First-principles data

AgW2Ta2 (space group I4/mmm, #139) by optB86b-vdW -> formation energy per atom 0.23 eV/atom
MgGaZn2Li (space group I-4m2, #119) by AM05 -> formation energy per atom 0.02 eV/atom
alpha′-Ga2S3 (space group Cc, #9) by BEEF-vdW -> formation energy per atom -0.74 eV/atom; vs measured: formation enthalpy = -122.8 kcal/mol (298 K)
Ca3SrBa2As6 (space group R32, #155) by SCAN -> formation energy per atom -1.25 eV/atom